Computed values

Q: What does r2SCAN meta-GGA give for tetragonal Co8Ru (I4/mmm, #139)?
A: The modulus of rigidity (Hill average) is 95.80 GPa, the E_VRH is 250.4 GPa, the elastic stiffness coefficient c11 is 386.1 GPa, the elastic stiffness coefficient c12 is 82.43 GPa, the elastic stiffness coefficient c13 is 181.2 GPa and the elastic stiffness coefficient c33 is 281.6 GPa.

Task: estimate the DFT (PBEsol) result for trigonal RbTlHg2Sb2 (P-3m1, #164).
Answer: modulus of rigidity (Hill average) 12.02 GPa, E_VRH 31.19 GPa, elastic stiffness coefficient c11 66.41 GPa, elastic stiffness coefficient c12 39.31 GPa, elastic stiffness coefficient c13 15.19 GPa and elastic stiffness coefficient c33 19.35 GPa

Q: What does EAM (force field) give for monoclinic Au7Ni3 (C2/m, #12)?
A: The modulus of rigidity (Hill average) is 37.07 GPa, the E_VRH is 103.2 GPa, the Poisson's ratio (Voigt–Reuss–Hill average) is 0.392, the longitudinal sound speed in the polycrystalline material is 3.523 km/s, the transverse acoustic velocity vT in polycrystalline form is 1.483 km/s and the θD from the mean sound velocity is 201.0 K.

Task: estimate the SevenNet-l3i5 (machine-learned potential) result for rhombohedral Li2CaMgBr6 (R3, #146).
Answer: modulus of rigidity (Hill average) 11.21 GPa, E_VRH 29.20 GPa, elastic stiffness coefficient c11 39.00 GPa, elastic stiffness coefficient c12 17.21 GPa, elastic stiffness coefficient c13 16.63 GPa and elastic stiffness coefficient c33 43.40 GPa

Q: What does PET-MAD-S 1.6 (machine-learned potential) give for monoclinic Hf4TeSe3 (Cc, #9) (Cc ordering, 50% unlike pairs)?
A: The modulus of rigidity (Hill average) is 56.48 GPa, the E_VRH is 146.3 GPa, the highest phonon frequency at q = 0 for the cell used in the calculation is 219.5 1/cm, the ΔE relative to the C2 configuration is -3.964 meV atom⁻¹, the Poisson's ratio (Voigt–Reuss–Hill average) is 0.295 and the longitudinal sound speed in the polycrystalline material is 4.207 km/s.

Q: What does r2SCAN meta-GGA give for tetragonal CoPd3 (P4/nmm, #129) (same cell size and shape as CoNi3) (remark: doubtful)?
A: The modulus of rigidity (Hill average) is 184.3 GPa, the E_VRH is 506.7 GPa, the elastic stiffness coefficient c11 is 1054 GPa, the elastic stiffness coefficient c12 is 396.7 GPa, the elastic stiffness coefficient c13 is 592.9 GPa and the elastic stiffness coefficient c33 is 810.6 GPa.

Q: What does PET-OMat-S (machine-learned potential) give for tetragonal TaNbCr4Mo2 (P-4m2, #115)?
A: The modulus of rigidity (Hill average) is 81.45 GPa, the E_VRH is 217.5 GPa, the elastic stiffness coefficient c11 is 322.7 GPa, the elastic stiffness coefficient c12 is 189.4 GPa, the elastic stiffness coefficient c13 is 146.7 GPa and the elastic stiffness coefficient c33 is 366.7 GPa.

Q: What does MACE-MPA-0 (machine-learned potential) give for tetragonal LaSmBiO2 (P4/mmm, #123)?
A: The modulus of rigidity (Hill average) is 17.56 GPa, the E_VRH is 47.37 GPa, the elastic stiffness coefficient c11 is 97.33 GPa, the elastic stiffness coefficient c12 is 55.64 GPa, the elastic stiffness coefficient c13 is 24.73 GPa and the elastic stiffness coefficient c33 is 78.20 GPa.

Q: What does DFT (PBEsol) give for tetragonal MgPbSe2 (P4/mmm, #123)?
A: The modulus of rigidity (Hill average) is 32.52 GPa, the E_VRH is 81.95 GPa, the elastic stiffness coefficient c11 is 99.40 GPa, the elastic stiffness coefficient c12 is 54.71 GPa, the elastic stiffness coefficient c13 is 17.36 GPa and the elastic stiffness coefficient c33 is 134.6 GPa.

Q: What does MACE-MPA-0 (machine-learned potential) give for Tl2CuCl2Br2 (I4/mmm)?
A: The modulus of rigidity (Hill average) is 3.52 GPa, the E_VRH is 9.73 GPa, the elastic stiffness coefficient c11 is 19.23 GPa, the elastic stiffness coefficient c12 is 17.79 GPa, the elastic stiffness coefficient c13 is 9.05 GPa and the elastic stiffness coefficient c33 is 18.53 GPa.

Q: What does PET-OMAD-S+D3(BJ) (machine-learned potential) give for AlPGeS (P3m1)?
A: The modulus of rigidity (Hill average) is 35.68 GPa, the E_VRH is 87.41 GPa, the elastic stiffness coefficient c11 is 131.3 GPa, the elastic stiffness coefficient c12 is 26.69 GPa, the elastic stiffness coefficient c13 is 20.01 GPa and the elastic stiffness coefficient c33 is 89.65 GPa.

Q: What does DFT (PBEsol) give for tetragonal MgNiC2 (P4/nmm, #129)?
A: The modulus of rigidity (Hill average) is 69.28 GPa, the E_VRH is 180.4 GPa, the elastic stiffness coefficient c11 is 240.9 GPa, the elastic stiffness coefficient c12 is 106.5 GPa, the elastic stiffness coefficient c13 is 100.3 GPa and the elastic stiffness coefficient c33 is 273.2 GPa.

Task: estimate the PET-OMat-S (machine-learned potential) result for orthorhombic YCrB4 (Cmmm, #65).
Answer: modulus of rigidity (Hill average) 200.4 GPa, E_VRH 454.8 GPa, Poisson's ratio (Voigt–Reuss–Hill average) 0.135, longitudinal sound speed in the polycrystalline material 9.527 km/s, transverse acoustic velocity vT in polycrystalline form 6.189 km/s and θD from the mean sound velocity 946.2 K

Task: estimate the PET-OMat-S (machine-learned potential) result for hexagonal MgTi2B6 (P6/mmm, #191).
Answer: modulus of rigidity (Hill average) 215.5 GPa, E_VRH 486.4 GPa, elastic stiffness coefficient c11 576.5 GPa, elastic stiffness coefficient c12 63.30 GPa, elastic stiffness coefficient c13 73.04 GPa and elastic stiffness coefficient c33 412.6 GPa

Task: estimate the SevenNet-0 (machine-learned potential) result for rhombohedral Li3AgF6 (R3, #146).
Answer: modulus of rigidity (Hill average) 15.77 GPa, E_VRH 42.82 GPa, elastic stiffness coefficient c11 77.40 GPa, elastic stiffness coefficient c12 42.15 GPa, elastic stiffness coefficient c13 35.44 GPa and elastic stiffness coefficient c33 72.68 GPa

Q: What does PET-OMat-S (machine-learned potential) give for orthorhombic Ta2Pd2GeSi (Pmc21, #26)?
A: The modulus of rigidity (Hill average) is 66.93 GPa, the E_VRH is 179.5 GPa, the Poisson's ratio (Voigt–Reuss–Hill average) is 0.341, the longitudinal sound speed in the polycrystalline material is 4.814 km/s, the transverse acoustic velocity vT in polycrystalline form is 2.365 km/s and the θD from the mean sound velocity is 316.3 K.